r2SCAN on HSE06 geometries run on 2H-aluminum nitride, Y_Al-Ge_Al, charge 0, spin 1/2, about C1 symmetry, nucleus: N with 3 Al at 1.87 to 1.92 Å and 1 Ge at 1.95 Å, 1.95 Å from the atom with the most spin (remark: this charge is never the stable one; in a test radical the isotropic part was over 25% off the all-electron value) finished: a_iso(¹⁴N) = 67.4 MHz, ¹⁴N dipolar HFCC A_dip (A∥ = A_iso + 2A_dip) = 5.84 MHz